Task: estimate the PET-OMAD-S+D3(BJ) (machine-learned potential) result for monoclinic Cd3SSeTe (#9).
Answer: atomic volume 27.8 Å3/atom